DFT results

| Crystal | Case | Functional | Remark | O 1s binding energy (referenced to the vacuum level of the adsorbate-free surface, calibrated to one measured line) [eV] | O 1s BE shift from the substrate signal [eV] |
|---|---|---|---|---|---|
| α-cristobalite SiO2(101) with 4.9 single silanols per nm² | O atom (in a molecule with no bond to the surface; bonded to H and C; accepting an H bond from O, donating an H bond to O) of intact adsorbed hexafluoroacetylacetone (enol), coverage 0.61 per nm² | HSE06 ΔSCF on r2SCAN+rVV10 geometries | its lab check passed, but had no case like this | 540.51 | 2.56 |